Calculated properties

According to DD-RSH-CAM, the point defect Sc_{Si} in 4H-CSi (on the 2a site with 4 C neighbours at a mean 1.88 Å) (remark: a lower state may be missing; this method missed its lab check on levels) has a zero-phonon line for electron capture in charge state 0 of 2.73 eV, a Franck–Condon shift for electron capture at charge 0 of 0.45 eV, a mean phonon energy ħω for electron capture at q = 0 of 79 meV, a lower bound to the Huang-Rhys S factor for electron capture at a centre in charge state 0 of 5.7, a classical CC-diagram barrier to nonradiative electron trapping by a defect of charge 0 of 2.85 eV and a vertical emission energy for radiative electron capture by the 0 state of 2.28 eV.
At the r2SCAN with HSE06 band edges level, interstitial Cu in anatase TiO2 in I41/amd (remark: a lower state may be missing) shows a zero-phonon line for electron capture in charge state +3 of 2.14 eV, a Franck–Condon shift for electron capture at charge +3 of 0.88 eV, a mean phonon energy ħω for electron capture at q = +3 of 73 meV, a lower bound to the Huang-Rhys S factor for electron capture at a centre in charge state +3 of 12.1, a classical CC-diagram barrier to nonradiative electron trapping by a defect of charge +3 of 0.45 eV and a full width at half maximum of the emission band at room temperature for electron capture at charge +3 of 0.63 eV.
At the r2SCAN with HSE06 band edges level, the point defect In_{Pb} in O6Pb2TiZr in R3m (on the 3a site with 9 O neighbours at a mean 2.77 Å) (remark: this method missed its lab check on levels) shows a no-phonon line energy for hole trapping by the defect in charge state -1 of 1.98 eV, a Franck–Condon shift for hole capture at charge -1 of 1.02 eV, a ⟨ħω⟩ (h⁺ capture, initial q = -1) of 33 meV, a lower bound on the electron–phonon coupling strength (Huang–Rhys S) for hole capture at defect charge -1 of 30.6, a classical energy barrier for hole capture by multiphonon emission at charge -1 of 0.23 eV and a luminescence band width at room temperature for capture of a hole by the defect with charge -1 of 0.58 eV.
According to r2SCAN+rVV10 with HSE06 band edges, the point defect Ru_{Ga} in GaSb (remark: an unsure finite-size correction) has a zero-phonon line for electron capture in charge state +1 of 0.61 eV.
At the DD-RSH-CAM level, Cu on Sn's site in rutile SnO2 in P42/mnm (remark: this method missed its lab check on levels) shows a zero-phonon line for electron capture in charge state 0 of 2.13 eV, a Franck–Condon shift for electron capture at charge 0 of 1.24 eV, a mean phonon energy ħω for electron capture at q = 0 of 49 meV, a lower bound to the Huang-Rhys S factor for electron capture at a centre in charge state 0 of 25.3, a classical CC-diagram barrier to nonradiative electron trapping by a defect of charge 0 of 0.16 eV and a vertical emission energy for radiative electron capture by the 0 state of 0.90 eV.
At the HSE06 hybrid DFT level, the point defect Ti_{i} in zinc-blende CdS in F-43m (remark: a lower state may be missing; this method missed its lab check on levels) shows a no-phonon line energy for hole trapping by the defect in charge state +2 of 1.14 eV, a Franck–Condon shift for hole capture at charge +2 of 0.66 eV, a ⟨ħω⟩ (h⁺ capture, initial q = +2) of 35 meV, a lower bound on the electron–phonon coupling strength (Huang–Rhys S) for hole capture at defect charge +2 of 18.9, a classical energy barrier for hole capture by multiphonon emission at charge +2 of 0.09 eV and a luminescence band maximum for radiative capture of a hole by the defect with charge +2 of 0.49 eV.
At the DD-RSH-CAM level, Er on C's site in diamond (C) (remark: not converged with the cell's size; this method missed its lab check on levels) shows a zero-phonon line for electron capture in charge state 0 of 3.07 eV, a Franck–Condon shift for electron capture at charge 0 of 0.38 eV, a mean phonon energy ħω for electron capture at q = 0 of 69 meV, a classical CC-diagram barrier to nonradiative electron trapping by a defect of charge 0 of 4.77 eV, a vertical emission energy for radiative electron capture by the 0 state of 2.69 eV and a full width at half maximum of the emission band at room temperature for electron capture at charge 0 of 0.41 eV.
According to DD-RSH-CAM, the point defect Co_{i} in ordered Sc0.125Al0.875N in Cm (an ordered alloy) (remark: a lower state may be missing; this method missed its lab check on levels) has a no-phonon line energy for hole trapping by the defect in charge state +1 of 3.19 eV, a Franck–Condon shift for hole capture at charge +1 of 0.71 eV, a ⟨ħω⟩ (h⁺ capture, initial q = +1) of 92 meV, a lower bound on the electron–phonon coupling strength (Huang–Rhys S) for hole capture at defect charge +1 of 7.7, a classical energy barrier for hole capture by multiphonon emission at charge +1 of 2.18 eV and a luminescence band maximum for radiative capture of a hole by the defect with charge +1 of 2.49 eV.
According to DD-RSH-CAM, the point defect Si_{B} in h-BN in P63/mmc (remark: this method missed its lab check on levels) has a no-phonon line energy for hole trapping by the defect in charge state 0 of 4.35 eV, a Franck–Condon shift for hole capture at charge 0 of 1.92 eV, a ⟨ħω⟩ (h⁺ capture, initial q = 0) of 65 meV, a lower bound on the electron–phonon coupling strength (Huang–Rhys S) for hole capture at defect charge 0 of 29.4, a classical energy barrier for hole capture by multiphonon emission at charge 0 of 0.77 eV and a luminescence band maximum for radiative capture of a hole by the defect with charge 0 of 2.43 eV.
At the r2SCAN with HSE06 band edges level, the point defect H_{As} in AsGa shows a zero-phonon line for electron capture in charge state +2 of 0.70 eV, a Franck–Condon shift for electron capture at charge +2 of 0.30 eV, a mean phonon energy ħω for electron capture at q = +2 of 21 meV, a classical CC-diagram barrier to nonradiative electron trapping by a defect of charge +2 of 0.13 eV and a full width at half maximum of the emission band at room temperature for electron capture at charge +2 of 0.30 eV.
At the HSE06 hybrid DFT level, Si on S's site in 2H-MoS2 in P63/mmc (remark: not converged with the cell's size) shows a zero-phonon line for electron capture in charge state 0 of 1.01 eV, a Franck–Condon shift for electron capture at charge 0 of 0.10 eV, a mean phonon energy ħω for electron capture at q = 0 of 42 meV, a lower bound to the Huang-Rhys S factor for electron capture at a centre in charge state 0 of 2.5, a classical CC-diagram barrier to nonradiative electron trapping by a defect of charge 0 of 2.03 eV and a vertical emission energy for radiative electron capture by the 0 state of 0.91 eV.
According to r2SCAN with HSE06 band edges, the point defect Bi_{Zr} in polar orthorhombic O2Zr (remark: this method missed its lab check on levels) has a zero-phonon line for electron capture in charge state +1 of 3.49 eV, a Franck–Condon shift for electron capture at charge +1 of 1.01 eV, a mean phonon energy ħω for electron capture at q = +1 of 76 meV, a lower bound to the Huang-Rhys S factor for electron capture at a centre in charge state +1 of 13.3, a classical CC-diagram barrier to nonradiative electron trapping by a defect of charge +1 of 1.54 eV and a full width at half maximum of the emission band at room temperature for electron capture at charge +1 of 0.69 eV.
At the HSE06 hybrid DFT level, the point defect O_{As} in cubic AsB in F-43m (remark: this method missed its lab check on levels) shows a no-phonon line energy for hole trapping by the defect in charge state -1 of 1.14 eV, a Franck–Condon shift for hole capture at charge -1 of 0.18 eV, a ⟨ħω⟩ (h⁺ capture, initial q = -1) of 54 meV, a lower bound on the electron–phonon coupling strength (Huang–Rhys S) for hole capture at defect charge -1 of 3.3, a classical energy barrier for hole capture by multiphonon emission at charge -1 of 1.32 eV and a luminescence band maximum for radiative capture of a hole by the defect with charge -1 of 0.96 eV.
According to DD-RSH-CAM, the point defect Ba_{In} in GaInO4Zn in R3m (remark: a lower state may be missing; this method missed its lab check on levels) has a zero-phonon line for electron capture in charge state 0 of 2.86 eV, a Franck–Condon shift for electron capture at charge 0 of 1.08 eV, a mean phonon energy ħω for electron capture at q = 0 of 44 meV, a lower bound to the Huang-Rhys S factor for electron capture at a centre in charge state 0 of 24.5, a classical CC-diagram barrier to nonradiative electron trapping by a defect of charge 0 of 0.73 eV and a vertical emission energy for radiative electron capture by the 0 state of 1.78 eV.
At the DD-RSH-CAM level, the point defect Mo_{Ti} in tausonite (O3SrTi) shows a no-phonon line energy for hole trapping by the defect in charge state +1 of 2.78 eV, a Franck–Condon shift for hole capture at charge +1 of 1.13 eV, a ⟨ħω⟩ (h⁺ capture, initial q = +1) of 87 meV, a lower bound on the electron–phonon coupling strength (Huang–Rhys S) for hole capture at defect charge +1 of 13.0, a classical energy barrier for hole capture by multiphonon emission at charge +1 of 0.61 eV and a luminescence band maximum for radiative capture of a hole by the defect with charge +1 of 1.66 eV.
At the r2SCAN with HSE06 band edges level, the point defect H_{N} in AlN shows a no-phonon line energy for hole trapping by the defect in charge state 0 of 3.07 eV, a Franck–Condon shift for hole capture at charge 0 of 1.62 eV and a luminescence band width at room temperature for capture of a hole by the defect with charge 0 of 0.79 eV.
At the r2SCAN with HSE06 band edges level, the point defect Ta_{Zr} in ordered Hf0.5Zr0.5O2 in Cmmm (remark: this method missed its lab check on levels) shows a no-phonon line energy for hole trapping by the defect in charge state 0 of 4.44 eV, a Franck–Condon shift for hole capture at charge 0 of 1.08 eV, a ⟨ħω⟩ (h⁺ capture, initial q = 0) of 81 meV, a lower bound on the electron–phonon coupling strength (Huang–Rhys S) for hole capture at defect charge 0 of 13.4, a classical energy barrier for hole capture by multiphonon emission at charge 0 of 2.62 eV and a luminescence band width at room temperature for capture of a hole by the defect with charge 0 of 0.73 eV.
At the r2SCAN with HSE06 band edges level, S on N's site in Si2CN4 in Aea2 (on the 8b site with 1 C neighbours at a mean 1.21 Å) (remark: this method missed its lab check on levels) shows a zero-phonon line for electron capture in charge state +1 of 3.14 eV, a Franck–Condon shift for electron capture at charge +1 of 1.41 eV, a mean phonon energy ħω for electron capture at q = +1 of 102 meV, a lower bound to the Huang-Rhys S factor for electron capture at a centre in charge state +1 of 13.8, a classical CC-diagram barrier to nonradiative electron trapping by a defect of charge +1 of 0.53 eV and a full width at half maximum of the emission band at room temperature for electron capture at charge +1 of 0.91 eV.
According to r2SCAN+rVV10 with HSE06 band edges, Ni on Al's site in AlSb in F-43m (remark: this method missed its lab check on levels) has a zero-phonon line for electron capture in charge state 0 of 1.17 eV, a Franck–Condon shift for electron capture at charge 0 of 0.17 eV, a mean phonon energy ħω for electron capture at q = 0 of 24 meV, a lower bound to the Huang-Rhys S factor for electron capture at a centre in charge state 0 of 6.8, a classical CC-diagram barrier to nonradiative electron trapping by a defect of charge 0 of 1.52 eV and a full width at half maximum of the emission band at room temperature for electron capture at charge 0 of 0.23 eV.
At the r2SCAN with HSE06 band edges + a polaron self-interaction correction level, the point defect Mo_{Ti} in tetragonal perovskite BaO3Ti (remark: the perfect host is probably unstable at 0 K) shows a no-phonon line energy for hole trapping by the defect in charge state +1 of 2.46 eV, a Franck–Condon shift for hole capture at charge +1 of 0.87 eV, a ⟨ħω⟩ (h⁺ capture, initial q = +1) of 77 meV, a lower bound on the electron–phonon coupling strength (Huang–Rhys S) for hole capture at defect charge +1 of 11.4, a classical energy barrier for hole capture by multiphonon emission at charge +1 of 0.73 eV and a luminescence band width at room temperature for capture of a hole by the defect with charge +1 of 0.64 eV.
According to r2SCAN with HSE06 band edges, the point defect O_{i} in rutile F2Mg (remark: a lower state may be missing) has a zero-phonon line for electron capture in charge state 0 of 4.80 eV, a Franck–Condon shift for electron capture at charge 0 of 4.53 eV, a mean phonon energy ħω for electron capture at q = 0 of 101 meV, a lower bound to the Huang-Rhys S factor for electron capture at a centre in charge state 0 of 44.7 and a classical CC-diagram barrier to nonradiative electron trapping by a defect of charge 0 of 0.00 eV.
According to HSE06 hybrid DFT, the point defect Ru_{Al} in ordered In0.75Al0.25As in P-43m (an ordered alloy) has a no-phonon line energy for hole trapping by the defect in charge state 0 of 0.74 eV, a Franck–Condon shift for hole capture at charge 0 of 0.19 eV, a ⟨ħω⟩ (h⁺ capture, initial q = 0) of 21 meV, a lower bound on the electron–phonon coupling strength (Huang–Rhys S) for hole capture at defect charge 0 of 9.1, a classical energy barrier for hole capture by multiphonon emission at charge 0 of 0.40 eV and a luminescence band maximum for radiative capture of a hole by the defect with charge 0 of 0.55 eV.
At the HSE06 hybrid DFT level, the point defect S_{O} in rhombohedral FOY (remark: a charge may not be stable; the carriers may be the host's own) shows a no-phonon line energy for hole trapping by the defect in charge state -1 of 6.05 eV, a Franck–Condon shift for hole capture at charge -1 of 1.08 eV, a ⟨ħω⟩ (h⁺ capture, initial q = -1) of 59 meV, a lower bound on the electron–phonon coupling strength (Huang–Rhys S) for hole capture at defect charge -1 of 18.3, a classical energy barrier for hole capture by multiphonon emission at charge -1 of 5.75 eV and a luminescence band maximum for radiative capture of a hole by the defect with charge -1 of 4.98 eV.
At the DD-RSH-CAM level, the point defect B_{O} in N2OSi2 in Cmc21 shows a zero-phonon line for electron capture in charge state +1 of 4.61 eV, a Franck–Condon shift for electron capture at charge +1 of 1.72 eV, a mean phonon energy ħω for electron capture at q = +1 of 79 meV, a classical CC-diagram barrier to nonradiative electron trapping by a defect of charge +1 of 1.20 eV, a vertical emission energy for radiative electron capture by the +1 state of 2.88 eV and a full width at half maximum of the emission band at room temperature for electron capture at charge +1 of 0.91 eV.
According to DD-RSH-CAM, the point defect Cu_{Y} in Al3N4Y in Cm (an ordered alloy) (remark: this method missed its lab check on levels) has a zero-phonon line for electron capture in charge state 0 of 2.63 eV, a Franck–Condon shift for electron capture at charge 0 of 0.74 eV, a mean phonon energy ħω for electron capture at q = 0 of 69 meV, a lower bound to the Huang-Rhys S factor for electron capture at a centre in charge state 0 of 10.7, a classical CC-diagram barrier to nonradiative electron trapping by a defect of charge 0 of 1.21 eV and a vertical emission energy for radiative electron capture by the 0 state of 1.89 eV.
At the r2SCAN with HSE06 band edges level, the point defect Ta_{Ga} in ordered Ga0.125Al0.875N in Cm (an ordered alloy) shows a no-phonon line energy for hole trapping by the defect in charge state +1 of 3.40 eV, a Franck–Condon shift for hole capture at charge +1 of 0.77 eV, a ⟨ħω⟩ (h⁺ capture, initial q = +1) of 86 meV, a lower bound on the electron–phonon coupling strength (Huang–Rhys S) for hole capture at defect charge +1 of 9.0, a classical energy barrier for hole capture by multiphonon emission at charge +1 of 2.23 eV and a luminescence band width at room temperature for capture of a hole by the defect with charge +1 of 0.63 eV.
At the r2SCAN with HSE06 band edges + a polaron self-interaction correction level, the point defect Ta_{Ga} in monoclinic Ga2O3 (on the 4i site with 6 O neighbours at a mean 2.00 Å) (remark: a lower state may be missing) shows a no-phonon line energy for hole trapping by the defect in charge state +1 of 3.29 eV, a Franck–Condon shift for hole capture at charge +1 of 0.96 eV, a ⟨ħω⟩ (h⁺ capture, initial q = +1) of 75 meV, a lower bound on the electron–phonon coupling strength (Huang–Rhys S) for hole capture at defect charge +1 of 12.9, a classical energy barrier for hole capture by multiphonon emission at charge +1 of 1.40 eV and a luminescence band width at room temperature for capture of a hole by the defect with charge +1 of 0.67 eV.
According to r2SCAN with HSE06 band edges, the point defect Pt_{Si} in ordered Ge0.25Si0.75 in P-4m2 (an ordered alloy, on the 1c site with 4 Si neighbours at a mean 2.36 Å) (remark: this method missed its lab check on levels) has a zero-phonon line for electron capture in charge state +1 of 0.59 eV.
At the r2SCAN with HSE06 band edges level, P on Si's site in β-Si3N4 in P63/m (remark: an unsure finite-size correction; this method missed its lab check on levels) shows a no-phonon line energy for hole trapping by the defect in charge state -3 of 4.82 eV, a Franck–Condon shift for hole capture at charge -3 of 1.26 eV, a ⟨ħω⟩ (h⁺ capture, initial q = -3) of 72 meV, a lower bound on the electron–phonon coupling strength (Huang–Rhys S) for hole capture at defect charge -3 of 17.5, a classical energy barrier for hole capture by multiphonon emission at charge -3 of 2.52 eV and a luminescence band width at room temperature for capture of a hole by the defect with charge -3 of 0.75 eV.
According to DD-RSH-CAM, the point defect C_{i} in cadmoselite (CdSe) (remark: a lower state may be missing; this method missed its lab check on levels) has a no-phonon line energy for hole trapping by the defect in charge state 0 of 1.30 eV, a Franck–Condon shift for hole capture at charge 0 of 0.54 eV, a ⟨ħω⟩ (h⁺ capture, initial q = 0) of 49 meV, a classical energy barrier for hole capture by multiphonon emission at charge 0 of 0.27 eV, a luminescence band maximum for radiative capture of a hole by the defect with charge 0 of 0.76 eV and a luminescence band width at room temperature for capture of a hole by the defect with charge 0 of 0.45 eV.
At the HSE06 hybrid DFT level, the point defect Co_{i} in 2H-Se2W (remark: a lower state may be missing; this method missed its lab check on levels) shows a no-phonon line energy for hole trapping by the defect in charge state 0 of 1.20 eV, a Franck–Condon shift for hole capture at charge 0 of 0.17 eV, a ⟨ħω⟩ (h⁺ capture, initial q = 0) of 25 meV, a lower bound on the electron–phonon coupling strength (Huang–Rhys S) for hole capture at defect charge 0 of 6.6, a classical energy barrier for hole capture by multiphonon emission at charge 0 of 1.64 eV and a luminescence band maximum for radiative capture of a hole by the defect with charge 0 of 1.04 eV.
At the DD-RSH-CAM level, the point defect Sb_{Mo} in 2H-MoSe2 in P63/mmc (remark: this method missed its lab check on levels) shows a zero-phonon line for electron capture in charge state 0 of 0.89 eV, a Franck–Condon shift for electron capture at charge 0 of 0.05 eV, a vertical emission energy for radiative electron capture by the 0 state of 0.84 eV and a full width at half maximum of the emission band at room temperature for electron capture at charge 0 of 0.13 eV.